First-principles data

When Cu3TaSe3S (R3m) is calculated with LDA (remark: doubtful: it includes the strain energy of another functional's geometry), the formation energy referenced to the P-43m phases of Cu3TaS4 and Cu3TaSe4 is -3.595 meV per atom.